GaAlAs$_2$ (space group P-4m2) (-1.6% biaxial strain in the (001) plane) was studied in DFT (PBE), where its volume per atom equals 23 Å³ per atom.

AgNaClI (space group P4/mmm) was studied in DFT (PBE), where its volume per atom equals 28 Å³ per atom.

anti-CdI2-type silver oxide (+4.5% biaxial strain in the (0001) plane) was studied in LAK, where its calculated bandgap equals 0.0 eV. In experiments on unstrained Ag2O (Pn-3m), the band gap is 1.2 eV.

Within PBE0@PBE, AsPF$_{10}$ (space group P-1) is found to have a calculated bandgap of 7.3 eV.